Calculated properties

| crystal | symmetry | theory | result |
|---|---|---|---|
| Ba2Cu3O5 | Cmmm | DFT-r2SCAN | u_rms(O) along a at 298 K 0.082 Å; rms displacement u_rms of O along [010] at T = 298 K 0.075 Å; rms thermal displacement of O atoms parallel to c at 298 K 0.121 Å |
| Rb2Hg2PdCl8 | C2/m | r2SCAN+rVV10 | u_rms(Rb) along a at 298 K 0.144 Å; rms displacement u_rms of Rb along [010] at T = 298 K 0.170 Å; rms thermal displacement of Rb atoms parallel to c at 298 K 0.162 Å; u_rms(Hg) along a at 298 K 0.136 Å; rms displacement u_rms of Hg along [010] at T = 298 K 0.213 Å; rms thermal displacement of Hg atoms parallel to c at 298 K 0.163 Å |
| InCrO4 | Cmcm | r2SCAN+U | u_rms(O) along a at 298 K 0.096 Å; rms displacement u_rms of O along [010] at T = 298 K 0.102 Å; rms thermal displacement of O atoms parallel to c at 298 K 0.089 Å |
| K2NaGaAs2 | Ibam | r2SCAN+rVV10 | u_rms(K) along a at 298 K 0.152 Å; rms displacement u_rms of K along [010] at T = 298 K 0.144 Å; rms thermal displacement of K atoms parallel to c at 298 K 0.160 Å; u_rms(Na) along a at 298 K 0.124 Å; rms displacement u_rms of Na along [010] at T = 298 K 0.153 Å; rms thermal displacement of Na atoms parallel to c at 298 K 0.124 Å |
| BaAl2TeO6 | C2/c | DFT-r2SCAN | u_rms(Ba) along a at 298 K 0.099 Å; rms displacement u_rms of Ba along [010] at T = 298 K 0.091 Å; rms thermal displacement of Ba atoms parallel to c at 298 K 0.078 Å; u_rms(Al) along a at 298 K 0.076 Å; rms displacement u_rms of Al along [010] at T = 298 K 0.085 Å; rms thermal displacement of Al atoms parallel to c at 298 K 0.069 Å |
| Ruddlesden-Popper Ba2ZrO4 | I4/mmm | DFT-r2SCAN | rms thermal displacement of Ba atoms parallel to c at 298 K 0.074 Å; r.m.s. amplitude of thermal vibration of Ba transverse to the c-axis at T = 298 K 0.093 Å; rms thermal displacement of Zr atoms parallel to c at 298 K 0.070 Å; r.m.s. amplitude of thermal vibration of Zr transverse to the c-axis at T = 298 K 0.057 Å; rms thermal displacement of O atoms parallel to c at 298 K 0.100 Å; r.m.s. amplitude of thermal vibration of O transverse to the c-axis at T = 298 K 0.113 Å |
| Ba2Ta2O7 | Cmcm | DFT-r2SCAN | u_rms(O) along a at 298 K 0.079 Å; rms displacement u_rms of O along [010] at T = 298 K 0.090 Å; rms thermal displacement of O atoms parallel to c at 298 K 0.088 Å |
| MgCr5S8 | I-4m2 | DFT-r2SCAN | rms thermal displacement of Mg atoms parallel to c at 298 K 0.103 Å; r.m.s. amplitude of thermal vibration of Mg transverse to the c-axis at T = 298 K 0.089 Å; rms thermal displacement of Cr atoms parallel to c at 298 K 0.091 Å; r.m.s. amplitude of thermal vibration of Cr transverse to the c-axis at T = 298 K 0.078 Å; rms thermal displacement of S atoms parallel to c at 298 K 0.086 Å; r.m.s. amplitude of thermal vibration of S transverse to the c-axis at T = 298 K 0.082 Å |
| NaMn(SCN)3·3H2O | P-3 | r2SCAN+rVV10 | rms thermal displacement of S atoms parallel to c at 298 K 0.166 Å; r.m.s. amplitude of thermal vibration of S transverse to the c-axis at T = 298 K 0.156 Å |
| FeTi2O2(PO4)2 | P21/c | r2SCAN+U | u_rms(P) along a at 298 K 0.067 Å; rms displacement u_rms of P along [010] at T = 298 K 0.066 Å; rms thermal displacement of P atoms parallel to c at 298 K 0.076 Å; u_rms(O) along a at 298 K 0.098 Å; rms displacement u_rms of O along [010] at T = 298 K 0.090 Å; rms thermal displacement of O atoms parallel to c at 298 K 0.099 Å |
| CuCrTeO6 | P42nm | DFT-r2SCAN | rms thermal displacement of Cu atoms parallel to c at 298 K 0.054 Å; r.m.s. amplitude of thermal vibration of Cu transverse to the c-axis at T = 298 K 0.064 Å; rms thermal displacement of Cr atoms parallel to c at 298 K 0.051 Å; r.m.s. amplitude of thermal vibration of Cr transverse to the c-axis at T = 298 K 0.061 Å; rms thermal displacement of Te atoms parallel to c at 298 K 0.047 Å; r.m.s. amplitude of thermal vibration of Te transverse to the c-axis at T = 298 K 0.055 Å |
| CaAl2Se2S2 | Cccm | DFT-r2SCAN | u_rms(Ca) along a at 298 K 0.143 Å; rms displacement u_rms of Ca along [010] at T = 298 K 0.116 Å; rms thermal displacement of Ca atoms parallel to c at 298 K 0.134 Å; u_rms(Al) along a at 298 K 0.081 Å; rms displacement u_rms of Al along [010] at T = 298 K 0.110 Å; rms thermal displacement of Al atoms parallel to c at 298 K 0.111 Å |
| KNaGdTaO5 | P4/nmm | DFT-r2SCAN | rms thermal displacement of K atoms parallel to c at 298 K 0.219 Å; r.m.s. amplitude of thermal vibration of K transverse to the c-axis at T = 298 K 0.122 Å; rms thermal displacement of Na atoms parallel to c at 298 K 0.093 Å; r.m.s. amplitude of thermal vibration of Na transverse to the c-axis at T = 298 K 0.092 Å; rms thermal displacement of Gd atoms parallel to c at 298 K 0.088 Å; r.m.s. amplitude of thermal vibration of Gd transverse to the c-axis at T = 298 K 0.071 Å |
| Gd6NiTe2 | P-62m | r2SCAN+rVV10 | rms thermal displacement of Gd atoms parallel to c at 298 K 0.101 Å; r.m.s. amplitude of thermal vibration of Gd transverse to the c-axis at T = 298 K 0.093 Å; rms thermal displacement of Ni atoms parallel to c at 298 K 0.105 Å; r.m.s. amplitude of thermal vibration of Ni transverse to the c-axis at T = 298 K 0.135 Å; rms thermal displacement of Te atoms parallel to c at 298 K 0.090 Å; r.m.s. amplitude of thermal vibration of Te transverse to the c-axis at T = 298 K 0.091 Å |
| CaAg2Ge2 | I4/mmm | DFT-r2SCAN | rms thermal displacement of Ca atoms parallel to c at 298 K 0.115 Å; r.m.s. amplitude of thermal vibration of Ca transverse to the c-axis at T = 298 K 0.106 Å; rms thermal displacement of Ag atoms parallel to c at 298 K 0.117 Å; r.m.s. amplitude of thermal vibration of Ag transverse to the c-axis at T = 298 K 0.109 Å; rms thermal displacement of Ge atoms parallel to c at 298 K 0.091 Å; r.m.s. amplitude of thermal vibration of Ge transverse to the c-axis at T = 298 K 0.103 Å |
| HfVO4 | P2/c | r2SCAN+U | u_rms(Hf) along a at 298 K 0.057 Å; rms displacement u_rms of Hf along [010] at T = 298 K 0.054 Å; rms thermal displacement of Hf atoms parallel to c at 298 K 0.054 Å; u_rms(V) along a at 298 K 0.053 Å; rms displacement u_rms of V along [010] at T = 298 K 0.057 Å; rms thermal displacement of V atoms parallel to c at 298 K 0.059 Å |
| Na2HPO4·H2O | P-1 | DFT-r2SCAN | u_rms(Na) along a at 298 K 0.125 Å; rms displacement u_rms of Na along [010] at T = 298 K 0.127 Å; rms thermal displacement of Na atoms parallel to c at 298 K 0.133 Å; u_rms(H) along a at 298 K 0.168 Å; rms displacement u_rms of H along [010] at T = 298 K 0.162 Å; rms thermal displacement of H atoms parallel to c at 298 K 0.173 Å |
| CuZrF6·4H2O | P21/c | r2SCAN+rVV10 | u_rms(Cu) along a at 298 K 0.125 Å; rms displacement u_rms of Cu along [010] at T = 298 K 0.113 Å; rms thermal displacement of Cu atoms parallel to c at 298 K 0.109 Å; u_rms(Zr) along a at 298 K 0.121 Å; rms displacement u_rms of Zr along [010] at T = 298 K 0.102 Å; rms thermal displacement of Zr atoms parallel to c at 298 K 0.100 Å |
| CuZnF4 | C2/c | DFT-r2SCAN | u_rms(Cu) along a at 298 K 0.086 Å; rms displacement u_rms of Cu along [010] at T = 298 K 0.118 Å; rms thermal displacement of Cu atoms parallel to c at 298 K 0.089 Å; u_rms(Zn) along a at 298 K 0.084 Å; rms displacement u_rms of Zn along [010] at T = 298 K 0.115 Å; rms thermal displacement of Zn atoms parallel to c at 298 K 0.086 Å |
| AgCuHgGeS4 | I-4 | DFT-r2SCAN | rms thermal displacement of Ge atoms parallel to c at 298 K 0.099 Å; r.m.s. amplitude of thermal vibration of Ge transverse to the c-axis at T = 298 K 0.093 Å; rms thermal displacement of S atoms parallel to c at 298 K 0.116 Å; r.m.s. amplitude of thermal vibration of S transverse to the c-axis at T = 298 K 0.111 Å |
| Hf2ZrN | Cmmm | DFT-r2SCAN | u_rms(N) along a at 298 K 0.073 Å; rms displacement u_rms of N along [010] at T = 298 K 0.068 Å; rms thermal displacement of N atoms parallel to c at 298 K 0.066 Å |
| PdGaCrO6 | P42nm | DFT-r2SCAN | rms thermal displacement of Pd atoms parallel to c at 298 K 0.045 Å; r.m.s. amplitude of thermal vibration of Pd transverse to the c-axis at T = 298 K 0.049 Å; rms thermal displacement of Ga atoms parallel to c at 298 K 0.054 Å; r.m.s. amplitude of thermal vibration of Ga transverse to the c-axis at T = 298 K 0.066 Å; rms thermal displacement of Cr atoms parallel to c at 298 K 0.051 Å; r.m.s. amplitude of thermal vibration of Cr transverse to the c-axis at T = 298 K 0.062 Å |
| 2H-LaBr2 | P63/mmc | r2SCAN+rVV10 | rms thermal displacement of La atoms parallel to c at 298 K 0.126 Å; r.m.s. amplitude of thermal vibration of La transverse to the c-axis at T = 298 K 0.101 Å; rms thermal displacement of Br atoms parallel to c at 298 K 0.117 Å; r.m.s. amplitude of thermal vibration of Br transverse to the c-axis at T = 298 K 0.132 Å |
| KNdS2 | R-3m | r2SCAN+rVV10 | rms thermal displacement of K atoms parallel to c at 298 K 0.111 Å; r.m.s. amplitude of thermal vibration of K transverse to the c-axis at T = 298 K 0.127 Å; rms thermal displacement of Nd atoms parallel to c at 298 K 0.100 Å; r.m.s. amplitude of thermal vibration of Nd transverse to the c-axis at T = 298 K 0.082 Å; rms thermal displacement of S atoms parallel to c at 298 K 0.097 Å; r.m.s. amplitude of thermal vibration of S transverse to the c-axis at T = 298 K 0.093 Å |